We ran HSE06 ΔSCF on r2SCAN geometries on C_O in α-alumina in R-3c (charge +2, atom: Al with 5 O at 1.78 to 2.01 Å and 1 C at 2.06 Å, 2.0 Å from the defect) (remark: such values missed their lab check, which had only other elements) and found that its Al 2p core-level binding energy shift from the defect-free crystal is 0.76 eV.

When an Al atom (bonded to 5 O at 1.81 to 1.98 Å; 5.6 Å into the amorphous Al2O3 from the interface) in a stack of a-ZrO2/a-Al2O3 stack is calculated with r2SCAN ΔSCF on HSE06 geometries (remark: atoms' shifts narrowly missed their lab check; one small model of the interface; the frozen core made Al's shifts 12% off in test molecules), the ΔBE(Al 2p) vs. the amorphous Al2O3 interior mean is -0.12 eV.

When an Al atom (bonded to 4 As at 2.45 Å; 0.7 Å into the Al0.25Ga0.75As from the interface) in a stack of Al0.25Ga0.75As/GaAs(001) with the Al0.25Ga0.75As coherently strained to the substrate is calculated with PBEsol ΔSCF on HSE06 geometries (remark: atoms' shifts narrowly missed their lab check; one small model of the interface; the alloy is an ordered stand-in; the frozen core made Al's shifts 12% off in test molecules), the ΔE_B(Al 2p) referenced to the average line position inside the Al0.25Ga0.75As is -0.01 eV, the Al 2p XPS shift (initial-state part, referenced to the average peak position inside the Al0.25Ga0.75As) is 0.00 eV and the Al 2p binding-energy shift due to final-state effects (reference: average line inside the Al0.25Ga0.75As) is -0.01 eV.

We ran HSE06 ΔSCF on r2SCAN geometries on a H_i-Ga_Al pair in wurtzite aluminum nitride in P6_3mc (charge +1, atom: Al with 4 N at 1.83 to 2.09 Å and 3 Al at 2.58 to 2.59 Å, 2.0 Å from the defect) (remark: such values missed their lab check, which had only other elements) and found that its Al 2p core-level binding energy shift from the defect-free crystal is 0.94 eV.

We ran r2SCAN ΔSCF on HSE06 geometries on an Al atom (bonded to 4 O at 1.78 to 1.88 Å; 2.0 Å from the defect's centre; 4.9 Å into the amorphous Al2O3 from the interface at the Ga face (0001) of Al0.25Ga0.75N) at an O vacancy (charge 0; 3.9 Å into the amorphous Al2O3 from the interface at the N face (000-1) of Al0.25Ga0.75N) in a stack of Al2O3/Al0.25Ga0.75N(0001) (remark: atoms' shifts narrowly missed their lab check; one small model of the interface; the glass has partly ordered; the frozen core made Al's shifts 12% off in test molecules; includes this model's interface dipole) and found that its Al 2p XPS peak shift towards higher binding energy from the mean peak position inside defect-free Al0.25Ga0.75N is 0.63 eV.

We ran PBEsol ΔSCF on HSE06 geometries on an Al atom (bonded to 5 O at 1.80 to 1.96 Å; 0.1 Å into the amorphous Al2O3 from the interface) in a stack of a-Al2O3/a-InGaZnO4 stack (remark: atoms' shifts narrowly missed their lab check; one small model of the interface; the frozen core made Al's shifts 12% off in test molecules) and found that its ΔBE(Al 2p) vs. the amorphous Al2O3 interior mean is 0.15 eV, its initial-state contribution to the Al 2p core-level shift relative to the mean line inside the amorphous Al2O3 is 0.35 eV and its screening contribution to the Al 2p binding energy shift relative to the average in the amorphous Al2O3 interior is -0.20 eV.

When an Al atom (bonded to 5 O at 1.76 to 2.00 Å; 2.2 Å from the defect's centre; 4.0 Å into the amorphous Al2O3 from the electrode's outer plane) at an O vacancy (3.9 Å into the amorphous Al2O3 from the electrode's outer plane) in a stack of amorphous Al2O3 between TiN(001) electrodes with 5.2 more O per nm² is calculated with r2SCAN ΔSCF (remark: atoms' shifts narrowly missed their lab check; one small model of the interface; the stack has a lower, rebuilt form; the frozen core made Al's shifts 12% off in test molecules), the E_B(Al 2p, with defect) − E_B(Al 2p, same atom without defect) is 0.36 eV.

When an Al atom (bonded to 5 O at 1.80 to 1.91 Å; 3.9 Å into the amorphous Al2O3 from the interface) in a stack of orthorhombic Hf0.5Zr0.5O2(100)/amorphous Al2O3 stack is calculated with PBEsol ΔSCF on HSE06 geometries (remark: atoms' shifts narrowly missed their lab check; one small model of the interface; the alloy is an ordered stand-in; the frozen core made Al's shifts 12% off in test molecules), the ΔBE(Al 2p) vs. the amorphous Al2O3 interior mean is -0.27 eV, the initial-state contribution to the Al 2p core-level shift relative to the mean line inside the amorphous Al2O3 is -0.27 eV and the screening contribution to the Al 2p binding energy shift relative to the average in the amorphous Al2O3 interior is 0.00 eV.

When an Al atom (bonded to 4 O at 1.81 to 2.04 Å; 1.5 Å from the defect's centre; 1.0 Å into the amorphous Al2O3 from the interface) at an O vacancy (charge 0; 1.0 Å into the amorphous Al2O3 from the interface) in a stack of a-HfO2/a-Al2O3 stack is calculated with PBEsol ΔSCF on HSE06 geometries (remark: atoms' shifts narrowly missed their lab check; one small model of the interface; the frozen core made Al's shifts 12% off in test molecules), the ΔE_B(Al 2p) referenced to the average line position inside the a-Al2O3 layer without the defect is -0.91 eV, the initial-state (IS) core-level shift ΔE_IS of Al 2p, with the mean binding energy inside the defect-free amorphous Al2O3 taken as zero is -0.23 eV and the final-state term in ΔE_B(Al 2p), taking the interior mean of the defect-free amorphous Al2O3 as zero is -0.68 eV.

When an Al atom (bonded to 4 O at 1.77 to 1.91 Å and 1 N at 1.99 Å; bonded to the added N; 5.1 Å into the amorphous Al2O3 from the interface) at an O vacancy with added N (charge -1; 5.3 Å into the amorphous Al2O3 from the interface) in a stack of amorphous Al2O3 on amorphous In3GaZn2O8 is calculated with HSE06 ΔSCF (remark: atoms' shifts narrowly missed their lab check; one small model of the interface; the frozen core made Al's shifts 12% off in test molecules), the E_B(Al 2p, with defect) − E_B(Al 2p, same atom without defect) is -0.96 eV.

We ran HSE06 ΔSCF on r2SCAN geometries on Al on Zn's site next to interstitial O in InGaZnO4 in P2/m (Ga and Zn ordered in rows, charge -1, on the O site with 2 Ga at 1.89 to 1.90 Å and 2 Zn at 1.99 to 2.34 Å, atom: Al with 6 O at 1.76 to 2.27 Å, part of the defect) (remark: such values missed their lab check, which had only other elements) and found that its Al 2p XPS chemical shift vs. Al on the Ga site (q = 0) is -1.23 eV.

When an Al atom (bonded to 4 O at 1.73 to 1.81 Å; 3.1 Å from the defect's centre; 0.9 Å into the amorphous InGaZn4O7 from the interface) at an O vacancy with added 2 H (charge +4; 1.6 Å into the amorphous Al2O3 from the interface) in a stack of a-Al2O3/a-InGaZn4O7 stack is calculated with PBEsol ΔSCF on HSE06 geometries (remark: atoms' shifts narrowly missed their lab check; one small model of the interface; includes a wider rearrangement of the stack; atoms move off their sites; the passivant doesn't stay bonded at the defect; the frozen core made Al's shifts 12% off in test molecules; includes this model's interface dipole), the ΔE_B(Al 2p) referenced to the average line position inside the a-Al2O3 layer without the defect is 1.01 eV, the initial-state (IS) core-level shift ΔE_IS of Al 2p, with the mean binding energy inside the defect-free amorphous Al2O3 taken as zero is 1.27 eV and the final-state term in ΔE_B(Al 2p), taking the interior mean of the defect-free amorphous Al2O3 as zero is -0.26 eV.

When an Al atom (bonded to 1 H at 1.62 Å, 3 O at 1.77 to 2.10 Å and 1 Si at 2.43 Å; bonded to the added H; 2.1 Å into the amorphous Al2O3 from the interface) at an O vacancy with added H (charge -1; 1.2 Å into the amorphous Al2O3 from the interface) in a stack of amorphous Al2O3 on amorphous SiO2 is calculated with r2SCAN ΔSCF on HSE06 geometries (remark: atoms' shifts narrowly missed their lab check; one small model of the interface; atoms move off their sites; the frozen core made Al's shifts 12% off in test molecules), the E_B(Al 2p, with defect) − E_B(Al 2p, same atom without defect) is -1.07 eV.

We ran r2SCAN ΔSCF on HSE06 geometries on an Al atom (bonded to 1 O at 1.78 Å and 3 N at 1.84 to 1.95 Å; 0.8 Å into the amorphous Si3N4 from the interface) in a stack of a-Al2O3/a-Si3N4 stack (remark: atoms' shifts narrowly missed their lab check; one small model of the interface; the frozen core made Al's shifts 12% off in test molecules; the band offset between the layers probably has the wrong sign) and found that its ΔBE(Al 2p) vs. the amorphous Al2O3 interior mean is -0.82 eV.

When an Al atom (bonded to 5 O at 1.73 to 2.13 Å; 0.2 Å into the amorphous SiO2 from the SiO2/Al2O3 interface nearest the channel's lower face) in a stack of Al2O3/SiO2 on Si(001) is calculated with r2SCAN ΔSCF on HSE06 geometries (remark: atoms' shifts narrowly missed their lab check; one small model of the interface; the frozen core made Al's shifts 12% off in test molecules; includes this model's interface dipole), the ΔBE(Al 2p) vs. the amorphous Al2O3 interior mean is 0.09 eV.

We ran r2SCAN ΔSCF on F_O in rhombohedral perovskite lanthanum aluminate (charge +1, atom: Al with 5 O at 1.82 to 1.88 Å and 1 F at 2.02 Å, 2.0 Å from the defect) (remark: such values missed their lab check, which had only other elements) and found that its Al 2p core-level binding energy shift from the defect-free crystal is 0.41 eV, its initial-state term of ΔE_B(Al 2p) (defective minus perfect crystal) is 0.37 eV and its final-state relaxation contribution to the Al 2p BE shift from the perfect-lattice value is 0.04 eV.